Calculated properties

[r2SCAN+rVV10] zinc indium aluminum telluride ZnInAlTe4 [I-4]: E_hull = 1 meV/atom, atomisation energy per atom = 3.10 eV per atom, crystallographic density Dx = 5.35 g cm⁻³, formation energy with SOC = -0.504 eV per atom